{"compound": "trigonal La4Ir11", "space_group": "P-3m1", "method": "revTPSS", "volume [Å³/atom]": 18.3}
{"compound": "tetragonal Na14Li", "space_group": "I4/m", "method": "DFT-r2SCAN", "density [g/cm³]": 1.00, "energy above competing phases [meV/atom]": 7, "cohesive energy [eV/atom]": 1.10, "states at Fermi level [per eV per atom]": 0.46}